Simulation summary

Compound & Symmetry & System & Method & Result \\
\hline
VPt₃ & P6₃/mmc, hexagonal & double counting: fixed, bands: r2scan, kelvin: 600 & r2SCAN+DMFT at 600 K with a fixed double counting & relative change in ρ at one-tenth of the assumed scattering rate 73 % \\
V₃Co₂₀B₆ & Fm3̄m, cubic & double counting: fixed, bands: r2scan, kelvin: 600 & r2SCAN+DMFT at 600 K with a fixed double counting & relative change in ρ at one-tenth of the assumed scattering rate 43 %; κe(600 K) from paramagnetic DMFT 14.0 W/(m·K) \\
Co₈As & I4/mmm, tetragonal & double counting: fixed, bands: r2scan, kelvin: 600 & r2SCAN+DMFT at 600 K with a fixed double counting & relative change in ρ at one-tenth of the assumed scattering rate 32 %; κe(600 K) from paramagnetic DMFT 26.8 W/(m·K) \\
Ta₉MnFe₁₀Sb₁₀ & P4̄m2, tetragonal & double counting: fixed, bands: r2scan, kelvin: 600 & r2SCAN+DMFT at 600 K with a fixed double counting & relative change in ρ at one-tenth of the assumed scattering rate 4 %; κe(600 K) from paramagnetic DMFT 0.9 W/(m·K) \\
LaCoN & P4₂/mmc, tetragonal & double counting: following, bands: r2scan, kelvin: 600 & r2SCAN+DMFT at 600 K & relative change in ρ at one-tenth of the assumed scattering rate 64 % \\
CoCu & P-3m1 & double counting: fixed, bands: r2scan, kelvin: 600 & r2SCAN+DMFT at 600 K with a fixed double counting & relative change in ρ at one-tenth of the assumed scattering rate 49 % \\
MnCu₇ & C2/m, monoclinic & - & r2SCAN+DMFT at 600 K with a fixed double counting & relative change in ρ at one-tenth of the assumed scattering rate 11 %; DMFT power factor in the paramagnetic state at 600 K 4.0 μW/(cm K²); κe(600 K) from paramagnetic DMFT 22.0 W/(m·K) \\
Co7Ni & P-6m2 & double counting: fixed, bands: pbesol, kelvin: 600 & PBEsol+DMFT at 600 K with a fixed double counting & relative change in ρ at one-tenth of the assumed scattering rate 30 %; DMFT power factor in the paramagnetic state at 600 K 0.5 μW/(cm K²); κe(600 K) from paramagnetic DMFT 34.0 W/(m·K) \\
KMn3 & P63/mmc & u: 5.9, double counting: fixed, bands: r2scan, kelvin: 600 & r2SCAN+DMFT at 600 K with U = 5.9 eV and a fixed double counting & relative change in ρ at one-tenth of the assumed scattering rate 4 %; DMFT power factor in the paramagnetic state at 600 K 0.0 μW/(cm K²); κe(600 K) from paramagnetic DMFT 5.3 W/(m·K) \\
FePd₆ & C2/m, monoclinic & - & r2SCAN+DMFT at 600 K with a fixed double counting & relative change in ρ at one-tenth of the assumed scattering rate 47 % \\
Fe₃CoGe₄ & R3, rhombohedral & double counting: fixed, bands: r2scan, kelvin: 600 & r2SCAN+DMFT at 600 K with a fixed double counting & relative change in ρ at one-tenth of the assumed scattering rate 8 %; κe(600 K) from paramagnetic DMFT 4.5 W/(m·K) \\
nine-layer rhombohedral BaRuO₃ & - & double counting: fixed, bands: r2scan, kelvin: 600 & r2SCAN+DMFT at 600 K with no U on the anions and a fixed double counting & relative change in ρ at one-tenth of the assumed scattering rate 76 % \\